Calculated properties

| Compound | Space group | Functional | GH [GPa] | Young's modulus (Voigt–Reuss–Hill average) [GPa] | Elastic stiffness constant C11 [GPa] | Elastic stiffness constant C12 [GPa] | Elastic stiffness constant C13 [GPa] | Elastic stiffness constant C33 [GPa] |
|---|---|---|---|---|---|---|---|---|
| LuInAl2O6 | P-3m1 | SevenNet-l3i5 (machine-learned potential) | 87.42 | 225.3 | 269.7 | 129.3 | 130.6 | 280.7 |
| Mg2Zn2SeTe3 | P-4m2 | MACE-MPA-0 (machine-learned potential) | 16.67 | 44.18 | 69.11 | 20.34 | 35.67 | 58.51 |